SnSi₂C₃ (space group Cmc2₁) by GW (G0W0 from PBE) -> computed band gap Eg 3.22 eV
Sc₂InAlN₄ (space group Pmmm), (001) biaxial strain, ε = +0.75% by DFT-PBE -> hole eff. mass (directional harmonic avg.) 0.330 m₀, E_strained − E_unstrained 1.604 meV atom⁻¹, ⟨σ∥⟩ (tension positive) 3.231 GPa
ScLa₂AlO₆ (space group R3) by SevenNet-l3i5 (machine-learned potential) (remark: without LO-TO splitting) -> ω_max(Γ) 606 1/cm
Al₂InGaO₆ (space group P6̄m2), 6 GPa by MACE-MPA-0+D3(BJ) (machine-learned potential) -> average volume per atom 10.7 Å3/atom
CoMnP (space group P6̄2m), under uniaxial strain of +1.5% in the [11̄00] direction, other dimensions fixed by DFT-PBEsol -> DOS within ~0.2 eV of EF 0.574 states/eV per atom, spin polarisation of the electronic states near the Fermi level -27.96 %, maximum local spin moment 2.696 μB, E_strained − E_unstrained 2.628 meV atom⁻¹, σ_uniaxial (tensile > 0) 5.355 GPa
Pb₂TiSnO₆ (space group Pmm2) by DFT-PBEsol -> hole eff. mass (directional harmonic avg.) 0.557 m₀
CO₂ (space group P4₂/mnm) by DFT (r2SCAN) -> computed band gap Eg 1.03 eV
GeSi₅N₈ (space group Pm), (010) biaxial strain, ε = +1.6% by DFT (LDA) -> longest Ge bond length in the first coordination shell 1.843 angstrom, relative change in the (010) interplanar spacing -0.636 %
Sn₅GeSi₄ (space group Imm2), (001) biaxial strain, ε = -3% by DFT (LDA) -> E_strained − E_unstrained 17.11 meV atom⁻¹, ⟨σ∥⟩ (tension positive) -3.499 GPa
AlGaAs2 (space group Pmc21) by DFT (LDA) -> average volume per atom 22.3 Å3/atom
Mn₂Fe₂Nb₂O₉ (space group P3̄c1) by DFT (r2SCAN) -> magnetization M 1.20 μB/atom
Y₄AsO₄Cl (space group P2/m) by DFT-PBE -> effective mass of electrons 0.70 m₀
CaZrO₂I₂ (space group P4mm) by DFT (LDA) -> computed band gap Eg 0.87 eV
wurtzite GaN (space group P63mc) by DFT-PBE -> static dielectric constant ε0 10.9; vs lab value: static permittivity = 9 (300 K)
In₃GaP₄ (space group Cm) by DFT-PBEsol -> transverse wave speed cT in a polycrystalline solid 2.777 km/s, elastic-constant Debye temperature TD 319.4 K
L11 PtCu by PET-OMat-S (machine-learned potential) -> relative energy E_rel (reference: Amm2 structure) -205.2 meV atom⁻¹
LiPbI₃ (space group Pm3̄m) by PBEsol0 -> computed minimum direct energy gap 2.489 eV
SnPt₂Se₆ (space group P3̄m1), under uniaxial strain of +3% in the [0001] direction, other dimensions fixed by PBE+D3(BJ) -> average nearest-neighbor distance 2.597 angstrom, shortest Pt–neighbor distance in the first coordination shell 2.529 angstrom, longest Pt bond length in the first coordination shell 2.539 angstrom
NbTiN₂ (space group R3m), at the lattice parameters of HfTiN₂ by r2SCAN+rVV10 -> DOS within ~0.2 eV of EF 0.548 states/eV per atom, mean magnitude of the group velocity on the Fermi surface 4.087 10⁵ m/s
Ti₈Si₅Ge₃ (space group P2/m), +2% [001] uniaxial strain by DFT (r2SCAN) -> DOS within ~0.4 eV of EF 0.506 states/eV per atom
Li₆CSe (space group P6̄m2) by PBE+D3(BJ) -> DOS within ~0.2 eV of EF 0.096 states/eV per atom
Ta₂O₅ (space group Pbam), -3% biaxial strain in (001), no Poisson relaxation by DFT-PBEsol -> softest optical mode frequency at q = 0 (negative if unstable) -38.15 1/cm, average electronic part of the relative permittivity 4.193, orientationally averaged refractive index in the long-wavelength limit 2.048; vs lab value: unstrained Ta2O5 (phase not stated): electronic permittivity = 4.8, refractive index = 2.24 (single crystal, at 514.5 nm)
W3ReS5Se3 (space group P3m1) by rev-vdW-DF2 -> ΔEf -0.67 eV per atom
half-Heusler YPdBi (space group F-43m), +1% uniaxial strain along [110] by DFT-PBE -> crystal density 8.808 g/cm^3, average nearest-neighbor distance 2.906 angstrom, shortest Bi–neighbor distance in the first coordination shell 2.906 angstrom, longest Bi bond length in the first coordination shell 2.923 angstrom, avg. transverse strain εT -0.286 %